Calculated properties

TaNb3Se8 (P2/m), +1.5% biaxial strain in the (100) plane | r²SCAN | longest distance from Nb to its first shell of neighbours 2.690 Å | strain normal to the (100) plane -1.381 %